Calculated properties

Compound & Symmetry & System & Method & Remark & ΔH$_f$ [eV/atom] & experiment \\
\hline
GeSb & P6$_3$/mmc, No. 194 & - & r²SCAN & doubtful: it includes the strain energy of another functional's geometry & 0.25 & - \\
nickel silicide Ni$_2$Si & Fm$\bar{3}$m, No. 225 & - & PET-OMat-S (machine-learned potential) & - & -0.40 & Ni2Si (Pnma): formation enthalpy = -144 kJ/mol (298 K) \\
sodium lithium oxide Na$_3$LiO$_2$ & Pn$\bar{3}$m, No. 224 & - & PBEsol+D3(BJ) & doubtful: it includes the strain energy of another functional's geometry & -1.40 & - \\
sodium manganese oxide Na$_5$MnO$_5$ & C2/c, No. 15 & ferromagnetic configuration & r²SCAN & doubtful: it includes the strain energy of another functional's geometry & -1.72 & - \\
intermetallic MoPb$_2$ & P6$_2$22, No. 180 & - & PBE & - & 0.72 & - \\
intermetallic BiPd & P2$_1$/c, No. 14 & - & MACE-MPA-0 (machine-learned potential) & - & -0.33 & - \\
platinum cadmium sulfide PtCdS$_2$ & P4/mmm, No. 123 & - & r²SCAN & - & -0.28 & - \\
Ti$_4$SSe$_5$Te$_2$ & Pm, No. 6 & - & PBE+D3(BJ) & - & -0.93 & - \\
copper scandium gallium oxide Cu$_2$ScGaO$_4$ & P$\bar{3}$m1, No. 164 & - & PBE & - & -1.81 & - \\
intermetallic InAl$_6$ & C2/m, No. 12 & - & PET-OMat-S (machine-learned potential) & - & 0.08 & - \\
intermetallic LaAuSn & P6$_3$mc, No. 186 & - & SevenNet-l3i5 (machine-learned potential) & - & -0.88 & - \\
α-Bi$_2$Mg$_3$ & - & - & PBE & - & -0.22 & formation enthalpy = -132 kJ/mol (298 K, Knudsen effusion mass spectrometry) \\
sodium lithium selenide NaLiSe$_2$ & P$\bar{6}$m2, No. 187 & - & LAK & doubtful: it includes the strain energy of another functional's geometry & -0.97 & - \\
tin carbide Sn$_3$C & P$\bar{3}$m1, No. 164 & - & PET-MAD-S 1.6 (machine-learned potential) & - & 0.77 & - \\
VNiB2 & Pnma & - & PBE & - & -0.52 & - \\
Mn$_2$PBr & P$\bar{6}$m2, No. 187 & - & PBE & doubtful: it includes the strain energy of another functional's geometry & 0.06 & - \\